Calculated properties

At the r2SCAN meta-GGA level, Ag replacing Al at the (101)[010] STGB in θ-CuAl2 (one segregated atom for every 0.92 nm² of boundary) (remark: not checked against measurements; a lower structure of the clean boundary exists) shows an E_seg at the most stable segregation site, relative to a substitutional site in bulk CuAl2 (negative if bound) of -0.26 eV.